Simulation summary

compound; symmetry; case; functional; remark; IP [eV]
cubic Ag2O; Pn-3m; (111) surface, 13.6 Å film; PBE+D3(BJ); -; 4.94
HfO₄V; P2₁; (100) surface, d_slab = 4.8 Å; DFT-r2SCAN; -; 5.72
Al₂GaN₃; Cmc2₁; (100) surface, d_slab = 4.7 Å; HSE06@PBE; -; 6.32
hexagonal-diamond Ge; -; (101̄0) surface, H-terminated 10.4 Å slab; DFT-PBE; -; 4.18
YScInN3; P3m1; (11-20) surface, 5.0 Å film; DFT-PBE; -; 3.58
Cd₂Cl₆Mg; P3̄1m; isolated sheet, 1 monolayer; PBEsol+D3(BJ); -; 7.96
SrZrO3; Pnma; (001) surface, 5.8 Å film; DFT-r2SCAN; -; 5.57
GeO₄Sn₃; P2₁; isolated sheet, 1 monolayer; rev-vdW-DF2; doubtful; 5.26